SnFeRu2 [#225], point defect V_Ru[0], 32 atoms per supercell, pure elements as reference / r²SCAN+rVV10 (remark: doubtful: it includes the strain energy of another functional's geometry) / defect formation energy: 0.86 eV
TiTaC, (11-20) film, about 9 Å thick, with Al for the outermost Ta / GGA-PBEsol / work function φ: 3.86 eV
InAlPSb [R3m], S substituting for Sb, 1 in 7 / GGA-PBE / substitution energy E_sub: -1.01 eV
Si3C [#156], point defect N_C, 1 in every 9 substituted / GGA-PBE / a-axis lattice constant: 3.421 Å / length of lattice vector c: 5.878 Å / ⟨d⟩ from the doped site to its 4 NNs: 2.047 Å / relative change in mean atomic volume: 0.270 %
InScYN3 [#107] / GGA-PBE (remark: doubtful) / static dielectric constant κ: 101.3
AlGaIn2P4 [#25] / GFN1-xTB (tight binding) / compression modulus: 72 GPa
FeCrB4 [#187], point defect Mn_Fe, 1 in every 4 substituted / GGA-PBEsol / substitution energy E_sub: -0.22 eV
GaLuO3 [#12] / PBE+D3(BJ) (remark: doubtful: it includes the strain energy of another functional's geometry) / heat of formation: -2.73 eV/atom